First-principles data

dolomite-type barium titanium borate (space group R-3) was studied in hybrid DFT (HSE06), where its theoretical Eg (direct) equals 4.24 eV and its theoretical SOC-corrected band gap equals 4.24 eV.